First-principles data

solid Cr(C7H9O2)3 (C7H9O2 has SMILES CC(=O)C1=C([O-])CCC1), molecular crystal, P21/c symmetry, primitive-cell Z = 4, hypothetical structure with the Al analogue as template by rev-vdW-DF2 → average Cr–O bond length 1.966 angstrom, smallest intermolecular C–H separation 2.49 angstrom, smallest intermolecular O–H separation 2.28 angstrom, shortest intermolecular hydrogen–hydrogen contact distance 2.14 angstrom